First-principles data

crystal, symmetry, method, remark, result
La3Pt2Cu2Si4, Immm, r2SCAN, -, "number of electrons in occupied 3d states per Cu atom 9.7; copper 3d band centre (filled states only, Fermi level at zero) -3.43 eV; number of electrons in occupied 3p states per Si atom 3.0; silicon 3p band centre (filled states only, Fermi level at zero) -3.07 eV"
KScGeBr6, P-31c, r2SCAN+rVV10 shifted to the HSE06 gap, -, zero-frequency electronic refractive index 1.98; ε_inf 3.93; real part of the complex refractive index at 589 nm 2.07; Δn(λ → ∞) 0.086; Δn(589 nm) 0.120; Abbe value 15
Mg3Ni8Sn, R3m, r2SCAN, -, average partial charge on magnesium by Bader partitioning 1.61 e; average partial charge on nickel by Bader partitioning -0.63 e; average partial charge on tin by Bader partitioning 0.21 e
Ni2Pt3Cu, P4/mmm, r2SCAN, "metallic, and in good metals electrons carry most of the heat", Pugh ratio (K/G) 2.52; longitudinal sound velocity vL 4.63 km/s; shear-wave speed cs 2.36 km/s; vm 2.64 km/s; θ_Debye 333 K; minimum phonon thermal conductivity 0.93 W/(m·K)
Sr2AuZn3, Fmmm, r2SCAN, -, Bader volume averaged over Sr sites 20.3 Å³; Bader volume averaged over Au sites 33.9 Å³; Bader volume averaged over Zn sites 25.2 Å³
AgZn7Ga4, P-3m1, r2SCAN, "metallic, and in good metals electrons carry most of the heat", Pugh ratio (K/G) 3.90; longitudinal sound velocity vL 3.78 km/s; shear-wave speed cs 1.65 km/s; vm 1.87 km/s; θ_Debye 222 K; minimum phonon thermal conductivity 0.63 W/(m·K)
Na3RuBr7, Cm, r2SCAN+rVV10, -, "number of electrons in occupied 4d states per Ru atom 6.5; ruthenium 4d band centre (filled states only, valence band top at zero) -3.15 eV; number of electrons in occupied 4p states per Br atom 5.4; bromine 4p band centre (filled states only, valence band top at zero) -2.06 eV"
Sc3PtSi3, Pnma, r2SCAN, -, average partial charge on scandium by Bader partitioning 1.51 e; average partial charge on platinum by Bader partitioning -1.96 e; average partial charge on silicon by Bader partitioning -0.86 e